First-principles data

YCuAg2 intermetallic (Cmcm, No. 63) / r²SCAN / states at the Fermi level: 0.48 per eV per atom